At the DFT (r2SCAN) level, MgGeSe₂ (R-3m) shows a ΔEf of -0.75 eV/atom.
According to r2SCAN+D3(BJ), CaSnSeO6 (P312) has a ΔEf of -1.73 eV/atom.